{"formula": "ScAl7N8", "sg": "No. 8", "case": "Al_N, Wyckoff position 4b at (0.03, 0.26, 0.18)", "xc": "HSE06 hybrid DFT", "remark": "further charges may be stable", "(0/1-) defect level above the top of the valence band [eV]": 5.18, "(0/1-) defect level below the bottom of the conduction band [eV]": 0.20}
{"formula": "KNbS2", "sg": "No. 194", "case": "Vac_S, Δμ at the growth limit of lowest defect ΔHf", "xc": "r2SCAN with HSE06 band edges", "energy of formation for net charge 0 with the electron chemical potential at the VBM [eV]": 1.92, "energy of formation for net charge -1 with the electron chemical potential at the VBM [eV]": 2.93, "energy of formation for net charge -2 with the electron chemical potential at the VBM [eV]": 4.51}
{"formula": "Ba3Ru2O7(101) surface", "sg": "No. 139", "case": "terminated by half a plane of Ba over O, Ba and O", "xc": "r2SCAN meta-GGA", "work function Φ [eV]": 2.37}
{"formula": "CaZnO2", "sg": "Pnma", "case": "(100) surface, ending in O over CaZn, from the bulk band edges", "xc": "HSE06 hybrid DFT", "E_vac − E_VBM [eV]": 7.91}
{"formula": "SrHf0.125Zr0.875O3", "sg": "I4/mcm", "case": "random alloy", "xc": "r2SCAN meta-GGA", "remark": "The cell didn't keep the structure that is given, since the atoms of one kind of site moved 0.37 Å together, so its values are those of a distorted form", "mixing enthalpy [meV atom⁻¹]": -4.8, "solid-solution interaction parameter W [eV per shared site]": -0.220, "volumetric mass density [g cm⁻³]": 5.68, "volume in excess of the Vegard's law prediction [%]": 0.0}
{"formula": "anatase TiO2", "sg": "No. 141", "case": "Al_Ti–N_O complex", "xc": "HSE06 hybrid DFT", "binding energy (positive = bound) for Al_Ti′ + N_O^{•••••} → (Al_Ti-N_O)^{••••} [eV]": 0.96, "binding energy (positive = bound) for Al_Ti′ + N_O^{••} → (Al_Ti-N_O)^{•} [eV]": 0.68, "binding energy (positive = bound) for Al_Ti′ + N_O′ → (Al_Ti-N_O)′′ [eV]": -0.34}
{"formula": "YPd2Ge2", "sg": "I4/mmm", "case": "Ge and Pd on each other's sites, charge: 0", "xc": "r2SCAN meta-GGA", "formation energy of a close antisite pair [eV]": 1.60}
{"formula": "MgCdGe2P4", "sg": "I-4", "case": "(101) surface, ending in half a plane of P over Mg, from the bulk band edges", "xc": "r2SCAN meta-GGA", "E_vac − E_VBM [eV]": 4.92}
{"formula": "GaAs", "case": "Zn_i, Δμ at the growth limit of lowest defect ΔHf", "xc": "r2SCAN with HSE06 band edges", "energy of formation for net charge +2 with the electron chemical potential at the VBM [eV]": 1.08, "energy of formation for net charge +1 with the electron chemical potential at the VBM [eV]": 1.90, "energy of formation for net charge 0 with the electron chemical potential at the VBM [eV]": 2.99}
{"formula": "CaFe2P2(101) surface", "sg": "No. 139", "case": "terminated by P over Fe", "xc": "r2SCAN meta-GGA", "site-projected magnetic moment of the outermost Fe atoms [μB]": 2.54}
{"formula": "C", "case": "indium diffusing interstitially, diamond-cubic, singly positive", "xc": "RPA+ on HSE06's orbitals", "remark": "In r2SCAN a form with the displaced host atom further from the guest, or the host further rearranged, lies up to 0.6 eV below the lowest compact form; At the highest saddle the closed shell isn't the lowest electronic state; If the spin changes on the way, to 2 unpaired electrons, the barrier in r2SCAN could be as low as 4.68 eV; If the spin changes on the way, to 2 unpaired electrons, the barrier in HSE06 could be as low as 4.81 eV; r2SCAN's value in the smaller cell, where this and the later corrections are taken, differs from the larger cell's by 0.28 eV; HSE06's own value at that k-point differs by 0.52 eV from that with the cell's usual sampling, so the defect's levels disperse or its state differs", "activation energy for 3D migration [eV]": 4.88}
{"formula": "hexagonal-diamond Ge", "sg": "P63/mmc", "case": "(0001) surface, ending in Ge over Ge", "xc": "r2SCAN meta-GGA", "work function Φ [eV]": 4.81, "experiment": "Ge (cubic, Fd-3m): work function 4.8 eV (300 K)"}
{"formula": "chalcopyrite GaAlAs2", "case": "As_Ga", "xc": "r2SCAN with HSE06 band edges", "remark": "further charges may be stable", "zero-phonon energy for electron capture at a centre of charge +1 [eV]": 1.20, "Franck–Condon relaxation energy on electron trapping by the +1 charge state [eV]": 0.17, "mean phonon energy of the q → q − 1 electron-capture transition with q = +1 [meV]": 30, "lower bound on the HR factor for electron capture at charge +1": 5.7, "classical barrier for electron capture by multiphonon emission at a center of charge +1 [eV]": 1.54, "luminescence band maximum for radiative capture of an electron by the defect with charge +1 [eV]": 1.03}
{"formula": "YbAuIn", "sg": "No. 189", "case": "single aluminum impurity atom", "xc": "r2SCAN meta-GGA", "remark": "it replaces In; with a chemical potential of -0.51 eV for the replaced atom", "solution energy relative to the elemental solute [eV]": -0.41}
{"formula": "InGaZnO4", "sg": "No. 10", "case": "Vac_In–Vac_O complex, ordered mixed crystal", "xc": "r2SCAN meta-GGA", "remark": "the host may rearrange around v_In–v_O(+2); a lower state of v_In–v_O(+2) may be missing; the host may rearrange around v_In(0)", "binding energy (positive = bound) for Vac_In^{×} + Vac_O^{••} → (Vac_In-Vac_O)^{••} [eV]": 1.17}
{"formula": "Ba3Al2P4(011) surface", "sg": "No. 62", "case": "terminated by Ba over P, from the bulk band edges", "xc": "HSE06 hybrid DFT", "electron affinity [eV]": 1.15}